First-principles data

amorphous In-Zn oxide (In:Zn = 1:5), Zn atom (bonded to 5 O; to 4 O without the defect; 3.73 Å from the defect) at interstitial H (charge +1; as a hydroxyl; nearest metals Zn at 2.3 Å, Zn at 2.4 Å, Zn at 2.5 Å, Zn at 2.5 Å and Zn at 2.8 Å) by r2SCAN (remark: not checked against measurements; a learned potential made the glass; without the cell's charged background, about 0.2 eV higher per unit of positive charge; with the core hole its sign may differ) → initial-state Zn 1s binding-energy shift (relative to its element's mean in the defect-free film) -0.04 eV, initial-state Zn 1s binding-energy shift (relative to the same atom without the defect) 0.03 eV
a-Ga-Zn-O (cation ratio Ga:Zn = 1:1), Zn atom (bonded to 4 O; 3.92 Å from the defect) at an O vacancy (charge +2; the missing O was bonded to 1 Ga and 3 Zn; nearest metals Ga at 2.1 Å, Zn at 2.2 Å, Zn at 2.3 Å, Zn at 2.4 Å and Zn at 3.7 Å) by r2SCAN (remark: not checked against measurements; a learned potential made the glass; without the cell's charged background, about 0.2 eV higher per unit of positive charge; with the core hole its sign may differ) → initial-state Zn 1s binding-energy shift (relative to its element's mean in the defect-free film) -0.06 eV, initial-state Zn 1s binding-energy shift (relative to the same atom without the defect) 0.16 eV
a-InGaZnO (In:Ga:Zn = 1:3:6), Zn atom (neighbours O at 1.96, 1.98, 2.07 and 2.24 Å; H at 1.68 Å; nearest metal Zn at 2.74 Å; 1.68 Å from the defect) at two interstitial H from a split H2 (charge 0; as one H on metal and a hydroxyl; the metals nearest to either H are Zn at 1.7 Å, Zn at 1.8 Å, Ga at 2.3 Å, Zn at 2.5 Å and In at 2.7 Å) by r2SCAN (remark: not checked against measurements; a learned potential made the glass; with the core hole its sign may differ) → initial-state Zn 1s binding-energy shift (relative to its element's mean in the defect-free film) 0.16 eV, initial-state Zn 1s binding-energy shift (relative to the same atom without the defect) 0.00 eV
a-In-Zn-O (cation ratio In:Zn = 1:2), Zn atom (bonded to 4 O; 2.87 Å from the defect) at interstitial H (charge +1; as a hydroxyl; nearest metals Zn at 2.2 Å, In at 2.5 Å, In at 2.7 Å, Zn at 2.8 Å and Zn at 2.9 Å) by r2SCAN (remark: not checked against measurements; a learned potential made the glass; without the cell's charged background, about 0.2 eV higher per unit of positive charge; with the core hole its sign may differ) → initial-state Zn 1s binding-energy shift (relative to its element's mean in the defect-free film) -0.04 eV, initial-state Zn 1s binding-energy shift (relative to the same atom without the defect) -0.11 eV